Calculations on LaInSb$_{2}$ (I4$_{1}$/amd, No. 141) with DFT (r2SCAN) yield a mass density of 6.52 g cm⁻³, an E$_{compound}$ − E$_{competing}$ phases of 69 meV atom⁻¹, an E$_{coh}$ of 3.68 eV atom⁻¹ and a density of states at the Fermi level of 0.22 per eV per atom.
Calculations on Sc$_{2}$Mg$_{2}$Cd$_{3}$Zn (P$\bar{4}$m2, No. 115) with DFT (r2SCAN) yield a r2SCAN electron-phonon resistivity at 300 K in the lowest-resistivity direction of 11.22 uOhm cm, a maximum-to-minimum directional resistivity ratio from the r²SCAN functional of 1.1, a phonon-limited resistivity at 77 K from the Ziman formula (r2SCAN) of 2.10 uOhm cm, a phonon-limited (1/ρ)(dρ/dT) at T = 300 K from r2SCAN of 0.356 % per K, an electron mean free time in the Drude model at 300 K of 17.4 fs and an unscreened plasma frequency ω$_{p}$ from the r²SCAN functional of 4.85 eV.